Calculated properties

Compound  Symmetry  Case  Functional  Remark  Result  lab value
hafnium diselenide  #61  -  MS-PBEl  -  volume 22.7 Å³/atom  -
Mo2Pt2Se7Te  P3m1  on the lattice of Zr2Pt2Se7Te  r²SCAN+rVV10  -  lowest optical phonon at the zone centre (negative if imaginary) 10.83 cm⁻¹  -
SrLa₂S₂F₄  #139  +1% biaxial strain in (001), no Poisson relaxation  DFT-HSE06  -  lowest optical phonon at the zone centre (negative if imaginary) 70.17 cm⁻¹  -
In₃Ga₂N₅  #44  -  DFT-PBEsol  without LO-TO splitting  highest zone-center phonon frequency 643 cm-1  -
Sc2AsSe  P4/mmm  -  mBEEF  -  formation energy -1.62 eV/atom  -
calcium zirconate  #161  -  PET-OMAD-S (machine-learned potential)  -  shear modulus (Hill average) 71.67 GPa; Young's modulus (Hill average) 184.8 GPa; elastic constant C11 273.5 GPa; elastic constant C12 122.0 GPa; elastic constant C13 95.75 GPa; elastic constant C33 181.0 GPa  CaZrO3 (Pnma): Young's modulus = 180 GPa (ceramic)
Sn₄Ge₇Si  #156  -  DFT-PBEsol  -  lattice constant a 4.172 Å; lattice constant c 20.90 Å; density 5.330 g/cm³; mean distance to the nearest neighbour 2.542 Å  -
In₈SnPb  #12  -1.6% equibiaxial strain in (010)  DFT-HSE06  -  calculated band gap 0.00 eV  -